DFT results

When hexagonal diamond Si (P63/mmc) ((0001)-plane biaxial strain: +3%, cell clamped out of plane) is calculated with SCAN, the energy relative to the unstrained structure is 27.37 meV atom⁻¹ and the average of the two in-plane principal stresses (tension taken as positive) is 6.953 GPa.

We ran rigid-ion Morse (force field) on ZnMgO2 (P3m1) (biaxial ε∥ = -1.5%, (0001) plane) and found that its energy relative to the unstrained structure is 2.742 meV atom⁻¹ and its average of the two in-plane principal stresses (tension taken as positive) is -2.582 GPa.

When alpha-Li2O (biaxial ε∥ = -3%, (001) plane) is calculated with PBE+D3, the energy relative to the unstrained structure is 10.59 meV atom⁻¹ and the average of the two in-plane principal stresses (tension taken as positive) is -7.493 GPa.

When zinc-blende ZnSe (F-43m) (biaxial ε∥ = +0.75%, (001) plane) is calculated with PET-MAD-S 1.6 (machine-learned potential), the energy relative to the unstrained structure is 0.707 meV atom⁻¹ and the average of the two in-plane principal stresses (tension taken as positive) is 0.627 GPa.

When NaInO2 (R-3m) (+0.5% uniaxial strain along [0001]) is calculated with GGA-PBEsol, the energy relative to the unstrained structure is 0.082 meV atom⁻¹ and the uniaxial tensile stress (negative in compression) is 0.653 GPa.

We ran optB88-vdW on C (R-3m) (biaxial ε∥ = -3%, (0001) plane) and found that its energy relative to the unstrained structure is 65.08 meV atom⁻¹ and its average of the two in-plane principal stresses (tension taken as positive) is -41.49 GPa.

When zinc-blende SiC (+1% [110] uniaxial strain) is calculated with Vashishta (force field), the energy relative to the unstrained structure is 1.059 meV atom⁻¹ and the uniaxial tensile stress (negative in compression) is 3.263 GPa.

We ran DFT-LDA on SnSi3 (Fmm2) (biaxial ε∥ = +0.5%, (001) plane) and found that its energy relative to the unstrained structure is 0.468 meV atom⁻¹ and its average of the two in-plane principal stresses (tension taken as positive) is 0.615 GPa.

When TiSb2 (I4/mcm) (biaxial ε∥ = +1.5%, (001) plane) is calculated with rev-vdW-DF2, the energy relative to the unstrained structure is 5.278 meV atom⁻¹ and the average of the two in-plane principal stresses (tension taken as positive) is 2.559 GPa.

We ran GGA-PBEsol on hcp Cd (P63/mmc) (uniaxial ε_[0001] = +1.6%, ε⊥ = 0) (remark: doubtful: the k-mesh, or the interpolation on it, may be too coarse) and found that its energy relative to the unstrained structure is 1.437 meV atom⁻¹ and its uniaxial tensile stress (negative in compression) is 1.369 GPa.

We ran MACE-MPA-0+D3(BJ) (machine-learned potential) on Ga2AlN3 (P3m1) (+3% biaxial strain in the (0001) plane) and found that its energy relative to the unstrained structure is 24.63 meV atom⁻¹ and its average of the two in-plane principal stresses (tension taken as positive) is 11.43 GPa.

We ran r²SCAN on CaC2-I (I4/mmm) (+1.5% [110] uniaxial strain) and found that its energy relative to the unstrained structure is 1.061 meV atom⁻¹ and its uniaxial tensile stress (negative in compression) is 1.490 GPa.